Simulation summary

| Compound | Symmetry | Case | Theory | Result |
|---|---|---|---|---|
| Al2Ag3La | P6/mmm | silver-site gold (AuAg), 16.7% Au doping | WC | density of states within about 0.4 eV of the Fermi level 0.555 states/eV per atom |
| InCu2BaSe2S2 | Fmm2 | - | LDA | calculated band gap 0.00 eV |
| TiAu3NaTe4 | P-43m | - | r²SCAN | lattice constant a 6.484 Å |
| 2H-NbS2 | P63/mmc | V substituting for Nb, 1 in 8 | TASK | density of states within about 0.4 eV of the Fermi level 0.411 states/eV per atom; spin polarisation near the Fermi level -4.18 %; largest spin moment on one atom 1.747 μB |
| Au4FBr3 | Cmm2 | gold-site platinum (PtAu) (next to 2 Br), 1 of 16 replaced | mBEEF | calculated widest gap near the Fermi level 0.806 eV; calculated gap between filled and empty levels 0.000 eV |
| ordered Mg0.2Zn0.8O | Immm | zinc-site aluminum (AlZn) (site 1 of 2), 1 of 20 replaced | r2SCAN+SOC | substitution energy -2.08 eV |
| Cu3Sc2InO6 | C2/m | - | HSE | formation energy -2.09 eV/atom |
| VTiC | I-4m2 | neutral vacant carbon site (Va_C) (next to 2 Ti and 4 V), supercell of 30 atoms | r²SCAN | mean outward shift of the defect site's first shell of neighbours -0.002 Å; largest shift of a host atom 0.213 Å |
| Zn6Se5Te | P31m | (10-10) slab, d_slab = 18.1 Å | r²SCAN | electron affinity 3.67 eV |
| CoRuMnV | F-43m | manganese-site tungsten (W_Mn), 1 of 8 replaced | GGA-PBEsol | lattice constant a 5.836 Å; mean distance from the doped site to its 8 nearest neighbours 2.525 Å; change in volume per atom 1.248 % |
| La2GaTe | R-3m | - | HSE | density of states within about 0.2 eV of the Fermi level 0.446 states/eV per atom; mean Fermi velocity 5.052 10⁵ m/s |
| BiNiAsO5 | P-1 | neutral nickel antisite on the arsenic site (NiAs), relative to the pure elements, supercell of 32 atoms | r²SCAN | formation energy 4.29 eV |